Calculated properties

- reaction Ru(PhEt)* + O* → Ru(cyclo[C(CHCH3)CHCHCHCHCH])* + OH* on Ru(0001), PhEt: ethylbenzene: harmonic transition-state theory on rev-vdW-DF2 (remark: this method missed its lab check on barriers; the barrier may be too low, as DFT didn't follow the whole path) log10 of the forward rate constant in s⁻¹ (200 °C, per site at unit coverages) -0.8, log10 of the forward rate constant in s⁻¹ (300 °C, per site at unit coverages) 1.6, log10 of the forward rate constant in s⁻¹ (400 °C, per site at unit coverages) 3.3, log10 of the backward rate constant in s⁻¹ (300 °C, per site at unit coverages) 2.6
- AlH₃(N(CH₃)₃)* decomposition to AlH₃* and N(CH₃)₃* on the aluminum-terminated (110) surface of Al₃Ta: harmonic transition-state theory on optB88-vdW//rev-vdW-DF2 (remark: the same calculation in rev-vdW-DF2 missed its lab check on barriers) log10 of the forward rate constant in s⁻¹ (200 °C) 7.6, log10 of the forward rate constant in s⁻¹ (300 °C) 8.6, log10 of the forward rate constant in s⁻¹ (400 °C) 9.3, log10 of the backward rate constant in s⁻¹ (300 °C, per site at unit coverages) 6.0, log10 of the reaction probability per collision from the gas (300 °C) 0.0
- elementary step IrCl(CO)₂* + * → IrCl(CO)* + CO* on Ir(111): harmonic transition-state theory on r2SCAN+rVV10//rev-vdW-DF2 (remark: the same calculation in rev-vdW-DF2 missed its lab check on barriers) log10 of the forward rate constant in s⁻¹ (200 °C) 9.0, log10 of the forward rate constant in s⁻¹ (300 °C) 9.7, log10 of the forward rate constant in s⁻¹ (400 °C) 10.3, log10 of the backward rate constant in s⁻¹ (300 °C, per site at unit coverages) 5.4
- reaction Rh(acac)(CO)2* → Rh(acac)(CO)* + CO* on Rh(111) precovered with 5.1 O per nm², 1.57 nm² cell, acac: acetylacetonate: harmonic transition-state theory on optB88-vdW//rev-vdW-DF2 (remark: the same calculation in rev-vdW-DF2 missed its lab check on clean surfaces' barriers; may be too fast, as any rise to the separated fragments isn't counted) log10 of the forward rate constant in s⁻¹ (200 °C) 8.0, log10 of the forward rate constant in s⁻¹ (300 °C) 8.9, log10 of the forward rate constant in s⁻¹ (400 °C) 9.6, log10 of the reaction probability per collision from the gas (300 °C, if the layer doesn't block it) 0.0